With HSE06 on r2SCAN geometries, we obtain for a Ga atom (bonded to 3 O; to 4 O without the defect; 2.76 Å from the defect) at an O vacancy (charge +2; the missing O was bonded to 2 Ga and 1 Zn; nearest metals Ga at 2.3 Å, Ga at 2.8 Å, Zn at 3.4 Å and In at 4.0 Å) in underdense amorphous InGaZnO₄ of density 5.24 g/cm³ (remark: such values missed their lab check; a learned potential made the glass) a quadrupole coupling C_Q of ⁷¹Ga of 63.2 MHz.